DFT results

- Mg2Pb2PAs3 (space group C2): MGGAC CBM effective mass 0.11 m_0
- ScSb2Se3SBr (space group Cm): GGA-PBEsol CBM effective mass 0.28 m_0
- orthorhombic YNbO$_4$ (space group Cmmm): GGA-PBEsol CBM effective mass 0.83 m_0
- SrPtSO6 (space group P312): r2SCAN+D3(BJ)-ATM (remark: doubtful) CBM effective mass 4.24 m_0